According to DFT-r2SCAN, antimony at the tin position (next to 3 In, 4 Ni and 2 Rh) in RhNi5In3Sn3 (Pmm2) (1 in every 6 substituted) has a lattice constant a of 4.379 angstrom, a b-axis length of 5.232 angstrom, a lattice constant c of 9.141 angstrom, an average of the 9 shortest interatomic distances from the doping site of 2.811 angstrom and an atomic volume change ΔΩ/Ω_0 of 0.134 %. According to DFT-PBEsol, rocksalt americium monophosphide has a lattice constant a of 5.632 angstrom, a crystal density of 10.19 g/cc, a nearest-neighbor distance averaged over all atoms of 2.816 angstrom and a shortest nearest-neighbor distance of 2.816 angstrom. In the lab, AmP (Fm-3m) shows a = 5.711 Å (NaCl type).